Simulation summary

We ran PET-OMAD-S (machine-learned potential) on CaPbSSe (space group R3m) and found that its bulk modulus is 51 GPa.

We ran MACE-MPA-0 (machine-learned potential) on In2AlGaSe6 (space group P1) and found that its bulk modulus is 26 GPa.

When Nb3MoAl2C2 (space group P3m1) is calculated with PET-OMAD-S (machine-learned potential), the bulk modulus is 167 GPa.

When Hf3TaCN3 (space group Pm-3m) is calculated with SevenNet-l3i5 (machine-learned potential), the bulk modulus is 280 GPa.

When ordered AgAlTe0.5S1.5 (space group C2) is calculated with MACE-MPA-0 (machine-learned potential), the bulk modulus is 48 GPa.

When Zr4AuCu (space group Cmmm) is calculated with GGA-PBEsol, the bulk modulus is 126 GPa.

When PdNiIn2 (space group Fm-3m) is calculated with GGA-PBEsol, the bulk modulus is 138 GPa.

We ran GGA-PBEsol on Fe3AlNi2 (space group P3m1) (remark: doubtful) and found that its bulk modulus is 194 GPa.